{"formula": "monoclinic (P21/c) HfO2 with Sc on 6.25% of the cation sites and compensating vacancies on 1.56% of the O sites", "case": "clamped to the polar phase's (001) plane at +2% biaxial strain, in its own lowest orientation, one quasi-random Hf30Sc2O63 cell", "xc": "r²SCAN+rVV10", "mean Born effective charge of Sc [e]": 3.87, "mean Born effective charge of Hf [e]": 5.11, "mean Born effective charge of O [e]": -2.56}